Computed values

When the (110) surface of TiTaRe2 (space group Fm-3m) (4.5 Å film) is calculated with LDA, the density of states within about 0.2 eV of the Fermi level is 1.196 states/eV per atom.
When CoAuSi2 (space group Pmn2_1, orthorhombic) is calculated with r2SCAN+rVV10, the density of states within about 0.2 eV of the Fermi level is 0.317 states/eV per atom.
We ran PBE on TiCd (space group P4/nmm, tetragonal) and found that its density of states within about 0.2 eV of the Fermi level is 0.581 states/eV per atom.
When a sheet of VFeBr6 (space group R3) (1 layer) is calculated with WC (remark: not the ground state), the density of states within about 0.2 eV of the Fermi level is 1.492 states/eV per atom, the spin polarisation near the Fermi level is 14.92 % and the largest spin moment on one atom is 3.659 μB.